Computed values

r²SCAN gives a (110)-oriented MgBa5 surface in P4/mmm, #123 (9.2-Å-thick slab) a surface formation energy of 0.34 J m-2.
HISS predicts that a (100)-oriented Al3V5 surface in I4/mmm, #139 (9.1-Å-thick slab) (remark: doubtful: it includes the strain energy of another functional's geometry) has a surface formation energy of 2.27 J m-2.
HSE gives a neutral Be-on-Zn antisite (Be_Zn) in Zn2BeMgO4 in I-42m, #121 (40-atom supercell) a theoretical widest DOS gap near the Fermi level EF of 4.066 eV and a theoretical ε(lowest unoccupied) − ε(highest occupied) of 4.066 eV.
GGA-PBEsol predicts that a thin (110)-oriented layer of SnIrHf (around 9 angstroms thick, outermost iridium swapped out for platinum) has an E_vac − EF of 4.39 eV.
r²SCAN predicts that Ga2Pd2YBa in P-3m1, #164 has a mean density of states in a window of roughly ±0.2 eV centred on EF of 0.736 states/eV per atom.
SOGGA gives Li on the Cu site (Li_Cu) in GaCuZrGe in P4/nmm, #129 (sublattice concentration 1/8) a mean density of states in a window of roughly ±0.4 eV centred on EF of 0.461 states/eV per atom.
r²SCAN+rVV10 predicts that a neutral F interstitial in SnPt3Se8 in C2/m (24-atom cell) has a largest host-atom relaxation distance of 0.359 Å.
optB88-vdW gives a (110)-oriented GaZn2Hf2 surface in Cmmm, #65 (8.0-Å-thick slab) a theoretical E_gap of 0.00 eV.
r²SCAN gives Sr2PdGa10 in I4/mmm a mean density of states in a window of roughly ±0.4 eV centred on EF of 0.262 states/eV per atom.
r²SCAN predicts that a neutral C monovacancy (V_C) (site 2 of 4) in Ta4Zr3C7 in P-1, #2 (42-atom supercell) has an average outward displacement of the defect's nearest neighbors of 0.117 Å and a largest host-atom relaxation distance of 0.159 Å.
r²SCAN predicts that Sr2IrPt3Ga4 in P-4m2 has a mean density of states in a window of roughly ±0.4 eV centred on EF of 0.395 states/eV per atom.
B3LYP predicts that vanadium on the Cu site in chalcopyrite-type CuPN2 (sublattice concentration 1/8) has a theoretical widest DOS gap near the Fermi level EF of 1.235 eV, a theoretical ε(lowest unoccupied) − ε(highest occupied) of 1.192 eV, a total magnetization of the cell of 4 Bohr magnetons and a maximum local spin moment of 2.956 Bohr magnetons.